We ran rev-vdW-DF2 on substitutional Ge at the Si site 1.6 Å below the Ni/Si-terminated NiSi(010) surface (crystal axes b, a, c in order of increasing length) and found that its height of Ge above the clean surface's top atoms is -1.60 Å, its displacement of Ge from the lattice site is 0.06 Å, its distance from Ge to the nearest Ni is 2.31 Å, its distance from Ge to the nearest Si is 2.67 Å, its Bader charge of Ge is 0.26 e and its largest displacement of a host atom is 0.11 Å.